Calculated properties

DFT (PBEsol) gives tetragonal MoRh2Al3 (space group No. 123) an electronic density of states near the Fermi level (within about 0.4 eV) of 0.588 states/eV per atom, a spin polarization P close to the Fermi level of 5.87 % and a largest local magnetic moment (spin contribution) of 0.260 Bohr magnetons.
r2SCAN-L predicts that RhAuCd4 (space group P4/mmm) has an electronic density of states near the Fermi level (within about 0.4 eV) of 0.346 states/eV per atom.